WC run on Rh (rhodium), (111) surface slab, ca. 11 Å thick finished: E_vac − EF = 5.4 eV
LDA run on BrMoTe4, neutral molybdenum-site vacancy in a sheet, 36-atom supercell finished: ionization potential = 5.2 eV
r2SCAN run on KCNS (Pbcm), (010) surface, 9.9 Å film finished: mean NN distance = 1.706 Å, height difference between the highest and lowest nuclei in the film = 8.788 Å, smallest interatomic separation = 1.175 Å
PBEsol run on CsZnF3 (Pm-3m) finished: mean clamped-ion dielectric constant = 2.834, direction-averaged n(0) = 1.683, signed birefringence (nε − nω) = 0.000
r2SCAN run on Ge2N4Sn (#11) (remark: doubtful) finished: directional harmonic mean hole mass ⟨1/mh*⟩⁻¹ = 5.806 m_e
HSE06@PBE run on RbGaF4 (I-4m2), (100) surface, 11.1 Å film finished: computed min. direct gap = 7.522 eV
PBE+D3 run on CaFCl, neutral Ca vacancy (next to 6 Cl) in a sheet, 36-atom cell finished: M_tot per cell = 0.000 Bohr magnetons, highest spin magnetic moment among all atomic sites = 0.000 Bohr magnetons
PBE run on LaSi2TaO8 (I-4m2), Ge substituting for Si (site 2 of 2), 1 in 6 (remark: doubtful) finished: substitution energy = 3.3 eV
MACE-MPA-0 (machine-learned potential) run on C2GeSi3 (#4) finished: polycrystalline shear modulus in the Voigt-Reuss-Hill approximation = 65.27 GPa, E_Hill = 169.9 GPa, Poisson's ratio (Voigt–Reuss–Hill average) = 0.302, empirical Vickers hardness estimate = 9.856 GPa, longitudinal sound speed in the polycrystalline material = 7.839 km/s, speed of sound (shear waves, polycrystal) = 4.178 km/s
PET-OMat-S (machine-learned potential) run on Al3Ga3InN8Y (#6) finished: polycrystalline shear modulus in the Voigt-Reuss-Hill approximation = 75.67 GPa, E_Hill = 195.0 GPa, highest Γ-point phonon frequency of the simulation cell = 718.1 1/cm, energy relative to the composition-weighted average of In2Ga3Al3N8 and Y2Ga3Al3N8 in their Pm forms = 1.712 meV atom⁻¹
PBE run on Ba2O6TiZr (#225), neutral barium-site vacancy, 40-atom supercell (remark: doubtful: the moment doesn't fit the electron count, so bands are partly filled on this k-mesh) finished: M_tot per cell = 0.665 Bohr magnetons, highest spin magnetic moment among all atomic sites = 0.033 Bohr magnetons
PBEsol run on L12 Pt3V(111) surface, 4.5 Å slab finished: DOS near EF (about ±0.2 eV) = 0.994 states/eV per atom, spin polarization ratio near the Fermi energy = 11.30 %, highest spin magnetic moment among all atomic sites = 0.139 Bohr magnetons